Simulation summary

r²SCAN predicts that rhombohedral Al4C4Hf (#160) has a volume of 11.7 Å³/atom.